Computed values

formula & functional & remark & insulator density [g/cm3] & optical dielectric constant of the insulator \\
\hline
Hf0.9Be0.1O1.9 deposited on GaN & DFT-r2SCAN & a learned potential made the glass & 8.68 & 4.07 \\